Calculations on Si5C (space group P3m1) (-0.8% biaxial strain in the (0001) plane) with DFT-r2SCAN yield a lowest zone-center optical phonon frequency (negative if imaginary) of 108.9 1/cm.